Calculated properties

interstitial H near the interface of Al2O3 on Si(001) (7.9 Å into the Si from interface 2, the lower (001) face of Si against Al2O3, bonded to 2 Si at charge +1, bonded to 1 Si at charge -1) was studied in HSE (remark: one site in one model; a metastable level; this method missed its lab check), where its thermodynamic transition level ε(0/-1) relative to the Si valence band maximum equals 0.69 eV, its (0/-1) charge transition level below the CBM of Si equals 0.43 eV, its thermodynamic transition level ε(0/-1) relative to the valence band maximum of amorphous Al$_{2}$O$_{3}$ equals 4.09 eV and its energy from the 0/-1 transition level up to the amorphous Al$_{2}$O$_{3}$ CBM equals 1.34 eV.